clean TiN(100) slab, Cl atom (bonded to Ti of the surface; one of 2 alike) of the adsorbed product of the step HfCl3* → HfCl2* + Cl* (earlier: HfCl4 dissociates at its bond to Cl), areal coverage of 0.86 per square nanometer; r2SCAN+rVV10 (remark: the product may have lower forms); bond length Cl-Ti (to the surface) 2.31 Å; height above the adsorbate-free surface's top heavy atom 2.4 Å